Computed values

Task: estimate the ωB97M-V//r²SCAN+rVV10 result for WCl5 adsorbed on Si-CH3-terminated a-SiO2 (4.1 Si-CH3 nm⁻²) (coverage 0.69 per nm², intact) (remark: not checked against measurements; one small patch, and a learned potential made the glass).
Answer: Ead (negative values indicate attraction to the surface) -0.68 eV